- LiCrTe₂ (lithium chromium telluride) (No. 166): PET-OMat-S (machine-learned potential) volume per atom 29.0 Å^3/atom
- ZnSnSe₃ (zinc tin selenide) (No. 148): MACE-MPA-0 (machine-learned potential) Voigt–Reuss–Hill shear modulus 10.60 GPa, VRH Young's modulus 28.18 GPa, C11 88.39 GPa, C12 39.28 GPa, C13 10.27 GPa, C33 21.69 GPa